We ran SevenNet-0 (machine-learned potential) on AgAuSnO2 [C2/c] and found that its V/N is 16.9 Å3/atom.
We ran r²SCAN on Ag2F6U [P-62m] and found that its V/N is 13.8 Å3/atom.
We ran r²SCAN on Mg2Hg6S5Se3 [P3m1] and found that its V/N is 26.5 Å3/atom.
We ran LDA on Co2Pt [Cm] and found that its V/N is 11.9 Å3/atom.
When Zn4SSe3 [Pmm2] is calculated with r2SCAN+rVV10, the V/N is 21.6 Å3/atom.
We ran PBEsol on AgBiNi3Sb2 [Cm] (-0.75% uniaxial strain along [001]) and found that its V/N is 17.7 Å3/atom.
We ran r²SCAN on AlMo8NiTi2 [P-1] and found that its V/N is 15.2 Å3/atom.
When IrMn8 [I4/mmm] is calculated with HSE06 (remark: not the ground state; doubtful), the V/N is 10.8 Å3/atom.